First-principles data

Calculations on Ti₂SnO₅ (No. 62) with r2SCAN+rVV10 yield a net spin moment of 0.00 Bohr magnetons per atom.

With r2SCAN, we obtain for Ag₄RuO₅ (No. 2) (NM calculation) a calculated density of 7.30 g/cm^3, a cohesive energy E_c of 3.63 eV per atom and a N(E_F) of 0.56 per eV per atom.

Calculations on MnPd₄Ag (No. 123) with PBEsol yield a net spin moment of 0.00 Bohr magnetons per atom.

With r2SCAN, we obtain for LiSi₂N₃ (No. 9) a calculated density of 3.06 g/cm^3, an energy relative to the most stable decomposition products of 59 meV per atom and a cohesive energy E_c of 5.48 eV per atom.